First-principles data

rev-vdW-DF2 gives the (110) AlCuTi2 surface (space group Pmmm, No. 47) (6.9 Å thick film) a DOS within ~0.2 eV of EF of 1.139 states/eV per atom.
LDA gives the (100) NiCoRuSi6 surface (space group Imm2, No. 44) (3.8 Å thick film) a DOS within ~0.2 eV of EF of 0.499 states/eV per atom.